1. monoclinic In$_{3}$Y$_{4}$Te$_{8}$ in No. 12: r2SCAN+rVV10 D(E$_{F}$) 0.47 per eV per atom
2. monoclinic Sn$_{3}$PbS$_{6}$ in No. 11: r2SCAN+rVV10 number of electrons in occupied 3p states per S atom 4.6, centroid of the occupied S 3p PDOS (E$_{VBM}$ = 0) -2.90 eV
3. monoclinic nickel diiodate in No. 4: DFT-r2SCAN electron band mass 7.90 m_e
4. orthorhombic CoZr$_{2}$B$_{6}$ in No. 55: DFT-r2SCAN B–B nearest-neighbor distance 1.69 Å, nearest-neighbour bond length d(Co–B) 2.24 Å, nearest-neighbour bond length d(Zr–B) 2.46 Å
5. Fr6NiSi2O8 in P-1: r2SCAN+U shifted to the HSE06 gap direct absorption onset at α = 1 μm⁻¹ 4.11 eV, calculated absorption onset energy minus bandgap 0.57 eV, direct absorption onset at α = 10 μm⁻¹ 5.07 eV, direct optical absorption coefficient α at λ = 589 nm 0.00 per μm, ideal solar conversion efficiency of a 0.5 micron thick PV cell without phonon-assisted absorption 0.1 %
6. trigonal Tl$_{2}$IrNaH$_{6}$ in No. 164: DFT-r2SCAN electron band mass 0.65 m_e
7. hexagonal GaLiGe in No. 186: DFT-r2SCAN quadrupole asymmetry parameter for germanium 0.00, modulus of the germanium nuclear quadrupole coupling e²Qq/h 13.0 MHz, highest pure quadrupole resonance frequency of germanium 2.17 MHz
8. cubic BiNi$_{6}$La$_{12}$ in No. 204: DFT-r2SCAN number of interstitial electrons per formula unit 0.48